DFT results

| Compound | Space group | Case | Method | Remark | Result |
|---|---|---|---|---|---|
| MgRu16Zn2Al | C2/m | no spin | r2SCAN | - | density ρ 10.85 g/cm3; atomization energy per atom 5.47 eV/atom; DOS(E_F) 0.622 per eV per atom |
| Mn₅AlB₄ | Pmmm | - | r2SCAN | - | modulus of elasticity in shear 139 GPa; modulus of elasticity 313 GPa |
| Y₂CI | P-3m1 | - | rev-vdW-DF2 | - | density ρ 5.23 g/cm3 |
| TiGeSb | P4/nmm | - | r2SCAN | - | modulus of elasticity in shear 85 GPa; modulus of elasticity 202 GPa |
| SrCaBe(SO₄)F₄ | I-4m2 | - | r²SCAN+U, scaled to measurement | - | Mn²⁺ luminescence energy from r2SCAN+U 2.74 eV |
| zinc-blende magnesium selenide | F-43m | - | the study of doping limits (r²SCAN, against HSE06's band edges) | - | VBM-referenced Fermi energy at the hole-doping limit 0.38 eV; depth of the n-type pinning level below the bottom of the conduction band -0.75 eV |
| RbNaCu₂O₄ | Pnma | - | r2SCAN | - | average surface energy of the equilibrium crystal shape 0.28 J m-2; largest {hkl} Wulff area fraction 60 %; flatness of the Wulff polyhedron 1.81; elongation of the equilibrium crystal habit 1.96; sphericity of the equilibrium crystal shape 0.75; E_form (5 nm NP) -1.066 eV/atom |
| BaSb₂Te₄ | Pnma | - | r²SCAN+rVV10 | - | atomic volume 35.3 Å^3/atom |
| Mg₁₃ZnGe₁₄Sb₂₇P | P1 | - | HSEsol | - | energy relative to competing phases 93 meV per atom |
| TlBi₂Te₄ | R-3m | - | rev-vdW-DF2 | - | density ρ 7.87 g/cm3; energy relative to competing phases 53 meV per atom; DOS(E_F) 0.75 per eV per atom |
| SnGeO₂F₄ | P-1 | - | r²SCAN+rVV10 | - | ΔH_f -2.34 eV/atom |
| Li₃(CO₃)(OH) | P-1 | - | HSE06+D3 | - | atomic volume 8.6 Å^3/atom |
| Y₂AlC | P6₃/mmc | - | r2SCAN | - | ΔH_f -0.33 eV/atom |
| Th₃Ni₃Sb₄ | I-43d | (110) facet | r2SCAN | on (110), with the saddle 0.37 eV below the gas | dissociative adsorption barrier of gas-phase NH₃ (r2SCAN) 0.00 eV |
| (NH4)3MgZn4In2F15 | C2 | - | HSE06 | - | calculated band gap 4.76 eV |
| CsRbPdGe2 | P-1 | - | PBEsol | - | modulus of elasticity in shear 9 GPa; modulus of elasticity 24 GPa |